At the RPBE level, Sb2TaMoO8 [I-4, No. 82] shows a DOS within ~0.4 eV of EF of 0.186 states/eV per atom and a highest spin moment of any atom of 0.690 μB.

At the MS2 level, NiCu2O3 [P42/mmc, No. 131] (+2.4% uniaxial strain along [110]) shows a DOS within ~0.4 eV of EF of 0.618 states/eV per atom.

According to PBEsol, NbSi5C3Ge3 [P3m1, No. 156] (+2.4% biaxial strain in the (0001) plane) has a DOS within ~0.4 eV of EF of 0.274 states/eV per atom.

According to LDA, Fe2MgO4 [Fd-3m, No. 227] (on the lattice of MnFe2O4) has a DOS within ~0.4 eV of EF of 0.529 states/eV per atom, a spin polarization around the Fermi energy of 2.45 % and a highest spin moment of any atom of 4.056 μB. Experiment gives Fe2MgO4 (spinel, Fd-3m) an ordered moment of 2.48 μB (for Fe, Fe3+ on octahedral B site, 14 mol% Mg on A sites, neutron diffraction).